fluorinated m-HfO2(001), 7.6 bridging F nm⁻², after an uptake of 7.6 HF nm⁻², 1.05 nm² cell
functional: r2SCAN+rVV10
remark: a rebuilt layer, which a real surface needn't reach; the starting surface has a lower form
avg. Bader partial charge, added H on 1 O: 0.65 e
r(H-O), average bond length for added H atoms bonded to 1 O: 0.972 Å

β-Si3N4(0001) precovered with 6.0 F nm⁻² and 6.0 NH nm⁻², with a further 5.3 HF nm⁻² adsorbed, 1.50 nm² cell
functional: r2SCAN+rVV10
remark: a rebuilt layer, which a real surface needn't reach
avg. Bader partial charge, added F on 1 Si: -0.87 e
r(F-Si), average bond length for added F atoms bonded to 1 Si: 1.584 Å

S adsorbed on clean Ir(111), coverage 7.9 nm⁻², 0.76 nm² cell
functional: r2SCAN+rVV10
average Bader charge of added S at an fcc hollow site, bonded to 3 Ir: -0.24 e
mean S–Ir bond distance for S adsorbed in an fcc hollow and coordinated to 3 Ir: 2.291 Å

pristine rutile TiO2(110) after adsorption of 0.9 HBr/nm², 1.15 nm² cell
functional: r2SCAN+rVV10
remark: sensitive to the slab's thickness
avg. Bader partial charge, added Br on 1 Ti: -0.53 e
r(Br-Ti), average bond length for added Br atoms bonded to 1 Ti: 2.438 Å

initially bare diamond(100), with symmetric dimers (2×1), after adsorbing 19.8 F per nm², 1.01 nm² cell
functional: r2SCAN+rVV10
remark: a rebuilt layer, which a real surface needn't reach; r2SCAN+rVV10's magnetism here may be an artefact; this coverage is unstable against its neighbours, or a lower structure was missed
avg. Bader partial charge, added F on 1 C: -0.66 e
r(F-C), average bond length for added F atoms bonded to 1 C: 1.341 Å

Cl adsorbed on clean Cu(100), coverage 11.8 nm⁻², 1.01 nm² cell
functional: r2SCAN+rVV10
remark: a rebuilt layer, which a real surface needn't reach
avg. Bader partial charge, added Cl on 4 Cu: -0.52 e
r(Cl-Cu), average bond length for added Cl atoms bonded to 4 Cu: 2.418 Å

initially bare Si(100), with buckled dimers (p(2×2)), after adsorbing 6.8 Br per nm², 1.18 nm² cell
functional: r2SCAN+rVV10
avg. Bader partial charge, added Br on 1 Si: -0.68 e
r(Br-Si), average bond length for added Br atoms bonded to 1 Si: 2.221 Å

Cl adsorbed on clean Mo(100), coverage 2.5 nm⁻², 0.79 nm² cell
functional: r2SCAN+rVV10
remark: r2SCAN+rVV10's magnetism here may be an artefact
avg. Bader partial charge, added Cl on 2 Mo: -0.64 e
r(Cl-Mo), average bond length for added Cl atoms bonded to 2 Mo: 2.487 Å

fluorinated (0001) surface of wurtzite ZnO (5.6 bridging fluorine atoms per nm²) after exchanging 2.8 oxygen atoms per nm² for 2 fluorine atoms apiece, 1.08 nm² cell
functional: r2SCAN+rVV10
remark: a rebuilt layer, which a real surface needn't reach; the polar slab has an unscreened field
Bader charge averaged over added fluorine atoms that each bind 4 Zn and sit over 0.6 Å below one or more of those: -0.80 e
mean F–Zn bond distance for added F coordinated to 4 Zn and lying more than 0.6 Å below at least one of them: 2.192 Å

1L-MoS2 after S → 2 O exchange at 0.7 S sites per nm², 1.40 nm² cell
functional: r2SCAN+rVV10
avg. Bader partial charge, added O on 3 Mo: -1.05 e
r(O-Mo), average bond length for added O atoms bonded to 3 Mo: 2.081 Å

OH-covered bixbyite-type In2O3(111) with 3.4 nm⁻² bridge-bonded OH, after one-for-one Cl-for-OH exchange of 1.1 OH nm⁻², 1.78 nm² cell
functional: r2SCAN+rVV10
avg. Bader partial charge, added Cl on 2 In: -0.69 e
r(Cl-In), average bond length for added Cl atoms bonded to 2 In: 2.708 Å

N adsorbed on clean Al(110), coverage 13.3 nm⁻², 0.90 nm² cell
functional: r2SCAN+rVV10
remark: a rebuilt layer, which a real surface needn't reach
avg. Bader partial charge, added N on 3 Al: -2.46 e
r(N-Al), average bond length for added N atoms bonded to 3 Al: 1.802 Å